Computed values

## Al2Se3 in P3m1, atomically thin sheet, 3 ML
LDA results
cleavage energy: 0.38 J m⁻²

## NbRh in P4/mmm, Sc substituting for Nb, 1 in 16
LDA results
density of states N(E) averaged over approximately EF ± 0.4 eV: 0.874 states/eV per atom

## ScCu3Ga2 in P63/mmc, (10-10) surface, 7.2 Å film
HSE06 results
remark: doubtful: it includes the strain energy of another functional's geometry
surface energy γ: 1.47 J m⁻²

## Cr3GaN in R-3m, cadmium incorporated on the gallium sublattice (Cd_Ga), on 1 of 7 sublattice sites
r2SCAN+SOC results
density of states N(E) averaged over approximately EF ± 0.4 eV: 0.940 states/eV per atom

## In3Al2P3As2 in Imm2, (100) surface, 6.1 Å film
PBEsol results
theoretical Eg^dir: 0.702 eV

## LaYSc2O6 in Pmn21
PBEsol results
Debye temperature from elastic constants: 557.2 K

## ordered CdSnP1.5Sb0.5 in C2
r2SCAN results
lattice parameter a: 13.31 Å
cell length b: 6.065 Å
unit-cell parameter c: 6.126 Å

## BaPt4In6 in I-42m
PBEsol results
remark: without LO-TO splitting
highest Γ-point phonon frequency: 201 cm^-1

## V3Mn in Fm-3m
OFR2 results
density of states N(E) averaged over approximately EF ± 0.2 eV: 1.060 states/eV per atom
Fermi velocity averaged over the Fermi surface: 3.935 10⁵ m/s

## Mn3Co8Si5 in Pm-3m, Fe substituting for Mn, 1 in 6
PBEsol results
substitution energy E_sub: 0.36 eV

## CrIrNi in P21/m, (010) surface, 10.4 Å film
PET-OMat-S (machine-learned potential) results
surface energy γ: 2.45 J m⁻²

## Fe2CoPt3 in P4/mmm
MACE-MPA-0 (machine-learned potential) results
formation enthalpy: -0.18 eV atom⁻¹

## Ca2PdAu, (110) slab, around 10 Å in thickness
PBEsol results
work function Φ: 2.84 eV

## LaNiGe3 in I4mm, (100) face, t_film = 8.7 Å
HSE06 results
remark: doubtful
density of states N(E) averaged over approximately EF ± 0.2 eV: 0.204 states/eV per atom

## Ti3In in Pm-3m, neutral titanium vacancy (V_Ti), 32-site supercell, μ_In at the In-rich limit
r2SCAN+SOC results
remark: doubtful: it includes the strain energy of another functional's geometry
E_f: 1.67 eV

## PbGe4S2Te3 in Cm
PET-OMAD-S (machine-learned potential) results
volume: 24.8 A^3/atom